DFT results

DFT (r2SCAN) predicts that monoclinic RbNaZrO3 (C2/c) has a number of 4p electrons per rubidium atom in filled states of 6.0, a centroid of the occupied Rb 4p PDOS (E_VBM = 0) of -9.50 eV, a number of 4d electrons per zirconium atom in filled states of 2.0, a centroid of the occupied Zr 4d PDOS (E_VBM = 0) of -2.10 eV, a number of 2p electrons per oxygen atom in filled states of 5.0 and a centroid of the occupied O 2p PDOS (E_VBM = 0) of -1.23 eV. DFT (r2SCAN) gives potarite (PdHg) (P4/mmm) a number of 4d electrons per palladium atom in filled states of 9.6, an E_F-referenced center of mass of the occupied Pd 4d partial DOS of -2.62 eV, a number of 5d electrons per mercury atom in filled states of 9.9 and an E_F-referenced center of mass of the occupied Hg 5d partial DOS of -7.74 eV. DFT (r2SCAN) predicts that Li2DyYS4 (P2/m) has a number of 5d electrons per dysprosium atom in filled states of 1.8, a number of 4d electrons per yttrium atom in filled states of 1.8, a number of 3p electrons per sulfur atom in filled states of 4.9 and a centroid of the occupied S 3p PDOS (E_VBM = 0) of -1.77 eV. r2SCAN+U gives monoclinic AcWO4 (C2/c) a number of 6d electrons per actinium atom in filled states of 1.0, a centroid of the occupied Ac 6d PDOS (E_VBM = 0) of -4.85 eV, a number of 5f electrons per actinium atom in filled states of 0.4, a centroid of the occupied Ac 5f PDOS (E_VBM = 0) of -4.25 eV, a number of 5d electrons per tungsten atom in filled states of 3.2 and a centroid of the occupied W 5d PDOS (E_VBM = 0) of -5.11 eV. DFT (r2SCAN) gives orthorhombic Zr4AgAuN2 (Amm2) a number of 4d electrons per zirconium atom in filled states of 2.8, an E_F-referenced center of mass of the occupied Zr 4d partial DOS of -2.74 eV, a number of 4d electrons per silver atom in filled states of 9.7, an E_F-referenced center of mass of the occupied Ag 4d partial DOS of -5.24 eV, a number of 5d electrons per gold atom in filled states of 9.5 and an E_F-referenced center of mass of the occupied Au 5d partial DOS of -4.92 eV. DFT (r2SCAN) gives orthorhombic SrPt5Ge3 (Cmcm) a number of 5d electrons per platinum atom in filled states of 9.0, an E_F-referenced center of mass of the occupied Pt 5d partial DOS of -3.65 eV, a number of 4s electrons per germanium atom in filled states of 1.5, an E_F-referenced center of mass of the occupied Ge 4s partial DOS of -9.52 eV, a number of 4p electrons per germanium atom in filled states of 2.9 and an E_F-referenced center of mass of the occupied Ge 4p partial DOS of -4.33 eV. r2SCAN+U gives orthorhombic LiTl2CoF6 (Immm) a number of 2p electrons per fluorine atom in filled states of 5.7 and a centroid of the occupied F 2p PDOS (E_VBM = 0) of -3.32 eV. DFT (r2SCAN) gives hexagonal Zr6AgBi2 (P-62m) a number of 4d electrons per zirconium atom in filled states of 3.1, an E_F-referenced center of mass of the occupied Zr 4d partial DOS of -1.48 eV, a number of 4d electrons per silver atom in filled states of 9.5, an E_F-referenced center of mass of the occupied Ag 4d partial DOS of -5.83 eV, a number of 6s electrons per bismuth atom in filled states of 1.6 and an E_F-referenced center of mass of the occupied Bi 6s partial DOS of -11.74 eV. DFT (r2SCAN) gives HfAgAuZn (F-43m) a number of 3d electrons per zinc atom in filled states of 9.9 and an E_F-referenced center of mass of the occupied Zn 3d partial DOS of -7.63 eV. DFT (r2SCAN) predicts that orthorhombic Ca5As2OS (Cmc2_1) has a number of 3p electrons per sulfur atom in filled states of 5.4 and a centroid of the occupied S 3p PDOS (E_VBM = 0) of -3.30 eV. DFT (r2SCAN) predicts that LaCuSn3 (Cmmm) has a number of 5s electrons per tin atom in filled states of 1.4, an E_F-referenced center of mass of the occupied Sn 5s partial DOS of -7.88 eV, a number of 5p electrons per tin atom in filled states of 2.7 and an E_F-referenced center of mass of the occupied Sn 5p partial DOS of -3.21 eV. DFT (r2SCAN) predicts that tetragonal Hf3Ge2 (P4/mbm) has a number of 5d electrons per hafnium atom in filled states of 3.1, an E_F-referenced center of mass of the occupied Hf 5d partial DOS of -2.00 eV, a number of 4s electrons per germanium atom in filled states of 1.2, an E_F-referenced center of mass of the occupied Ge 4s partial DOS of -9.32 eV, a number of 4p electrons per germanium atom in filled states of 3.0 and an E_F-referenced center of mass of the occupied Ge 4p partial DOS of -3.29 eV. DFT (r2SCAN) predicts that monoclinic Rb2Rh2NpS6 (C2/m) has a number of 4p electrons per rubidium atom in filled states of 6.0, a centroid of the occupied Rb 4p PDOS (E_VBM = 0) of -11.73 eV, a number of 4d electrons per rhodium atom in filled states of 7.8, a centroid of the occupied Rh 4d PDOS (E_VBM = 0) of -2.72 eV, a number of 6d electrons per neptunium atom in filled states of 2.3 and a number of 5f electrons per neptunium atom in filled states of 4.0. r2SCAN+rVV10 gives orthorhombic RbKPb2Bi2 (Imm2) a number of 6p electrons per lead atom in filled states of 2.4, an E_F-referenced center of mass of the occupied Pb 6p partial DOS of -2.23 eV, a number of 6s electrons per bismuth atom in filled states of 1.8, an E_F-referenced center of mass of the occupied Bi 6s partial DOS of -10.66 eV, a number of 6p electrons per bismuth atom in filled states of 3.5 and an E_F-referenced center of mass of the occupied Bi 6p partial DOS of -2.15 eV. DFT (r2SCAN) gives Lu2WO6 (C2/c) a number of 2p electrons per oxygen atom in filled states of 4.9 and a centroid of the occupied O 2p PDOS (E_VBM = 0) of -3.15 eV. DFT (r2SCAN) predicts that CaY2SnO6 (R-3) has a number of 2p electrons per oxygen atom in filled states of 5.1 and a centroid of the occupied O 2p PDOS (E_VBM = 0) of -1.39 eV. DFT (r2SCAN) predicts that triclinic Ni8GeSi7 (P-1) has a number of 3p electrons per silicon atom in filled states of 2.9 and an E_F-referenced center of mass of the occupied Si 3p partial DOS of -4.70 eV. r2SCAN+rVV10 predicts that RbPbSbBr6 (P312) has a number of 4p electrons per rubidium atom in filled states of 6.0, a centroid of the occupied Rb 4p PDOS (E_VBM = 0) of -9.63 eV, a number of 6s electrons per lead atom in filled states of 2.0, a centroid of the occupied Pb 6s PDOS (E_VBM = 0) of -6.37 eV, a number of 6p electrons per lead atom in filled states of 1.4 and a number of 5s electrons per antimony atom in filled states of 2.0. DFT (r2SCAN) predicts that tetragonal BaPtGe2Si (I4mm) has a number of 5p electrons per barium atom in filled states of 5.9, an E_F-referenced center of mass of the occupied Ba 5p partial DOS of -13.27 eV, a number of 5d electrons per platinum atom in filled states of 9.0, an E_F-referenced center of mass of the occupied Pt 5d partial DOS of -3.84 eV, a number of 4s electrons per germanium atom in filled states of 1.6 and an E_F-referenced center of mass of the occupied Ge 4s partial DOS of -8.27 eV. r2SCAN+U predicts that triclinic Li4Cr3V3W2O16 (P1) has a number of 2p electrons per oxygen atom in filled states of 5.0 and a centroid of the occupied O 2p PDOS (E_VBM = 0) of -4.64 eV. r2SCAN+rVV10 predicts that monoclinic Sr2PtBr8 (C2/m) has a number of 5d electrons per platinum atom in filled states of 8.3, a centroid of the occupied Pt 5d PDOS (E_VBM = 0) of -3.47 eV, a number of 4p electrons per bromine atom in filled states of 5.5 and a centroid of the occupied Br 4p PDOS (E_VBM = 0) of -1.52 eV. r2SCAN+rVV10 gives rhombohedral Ba8AsP3Br4 (R-3m) a number of 3p electrons per phosphorus atom in filled states of 5.0, a centroid of the occupied P 3p PDOS (E_VBM = 0) of -0.35 eV, a number of 4p electrons per bromine atom in filled states of 5.8 and a centroid of the occupied Br 4p PDOS (E_VBM = 0) of -4.15 eV. DFT (r2SCAN) gives monoclinic Ni2FeGe (P2_1/m) a number of 4p electrons per germanium atom in filled states of 3.3 and an E_F-referenced center of mass of the occupied Ge 4p partial DOS of -4.81 eV. DFT (r2SCAN) gives monoclinic CsCrH4 (C2/m) a number of 5p electrons per cesium atom in filled states of 6.0, a centroid of the occupied Cs 5p PDOS (E_VBM = 0) of -8.96 eV, a number of 3d electrons per chromium atom in filled states of 4.9, a centroid of the occupied Cr 3d PDOS (E_VBM = 0) of -2.14 eV, a number of 1s electrons per hydrogen atom in filled states of 1.3 and a centroid of the occupied H 1s PDOS (E_VBM = 0) of -3.49 eV.